| Compound | Symmetry | Case | Functional | Remark | Result | measured |
|---|---|---|---|---|---|---|
| MnCo | P3̄m1 | (101̄0) slab, 4.2-Å-thick slab | DFT-PBEsol | doubtful | work function 4.73 eV | - |
| B4 zinc monoxide | - | point defect H_O, 1 out of 24 | DFT-r2SCAN | - | lattice constant a 3.234 Å; lattice constant c 5.245 Å; mean distance from the doped site to its 4 nearest neighbours 2.066 Å; change in volume per atom 0.559 % | - |
| BeZnSiGeAs₄ | C2 | - | DFT-PBEsol | - | mean electron effective mass 0.33 electron masses | - |
| SiBiTe₃ | - | freestanding sheet | mTASK | - | electron affinity 3.17 eV | - |
| La₂RhSn₄ | Amm2 | (0 1 0) slab, 11.5-Å-thick slab | DFT (LDA) | - | work function 3.94 eV | - |
| beta′-Mg₉Si₅ | - | point defect As_Si (site 1 of 3), 1 out of 10 | DFT-HSE06 | - | density of states within about 0.4 eV of the Fermi level 0.193 states/eV per atom | - |
| ordered In₀.₆Ga₀.₄As₀.₂Sb₀.₈ | Cm | - | DFT-r2SCAN | - | formation energy -0.26 eV per atom | - |
| SrMn2F6 | P-31m | - | r2SCAN+rVV10 | doubtful: it includes the strain energy of another functional's geometry | formation energy -3.33 eV per atom | - |
| SrCa5S6 | C2/m | (010) surface, 6.0 Å film | vdW-DF3-opt1 | - | computed band gap 1.27 eV | - |
| TiPdNiSn | F4̄3m | - | DFT-PBEsol | - | density of states within about 0.2 eV of the Fermi level 0.646 states/eV per atom; mean Fermi velocity 3.160 10⁵ m/s; elastic constant C11 163.9 GPa; elastic constant C12 171.8 GPa; elastic constant C44 63.05 GPa | - |
| Rb₂MgCl₂Br₂ | I4/mmm | (0 0 1) slab, 8.4-Å-thick slab | SevenNet-0+D3(BJ) (machine-learned potential) | - | surface energy 0.17 J/m² | - |
| AsTe₂ | P3̄m1 | (112̄0) slab, 14.5-Å-thick slab | DFT-r2SCAN | - | surface energy 0.23 J/m² | - |
| 1T-hafnium(IV) telluride | P3̄m1 | point defect Ni_Hf, 1 out of 9 | DFT-HSE06 | doubtful: it includes the strain energy of another functional's geometry | substitution energy 3.34 eV | - |
| Au₂Cu₃ | I4/mmm | (1 1 0) slab, 8.6-Å-thick slab | AM05 | doubtful: it includes the strain energy of another functional's geometry | surface energy 1.50 J/m² | Cu0.6Au0.4 (alloy): mean surface energy = 0.93 J/m² (1123 K) |
| BiSe2 | C2/m | sheet, 3 layers | HSE06+D3 | - | computed smallest direct gap 1.561 eV | - |
| CsK₂Cl₃ | Immm | (0 1 0) slab, 9.8-Å-thick slab | HSE12 | - | computed smallest direct gap 6.342 eV | - |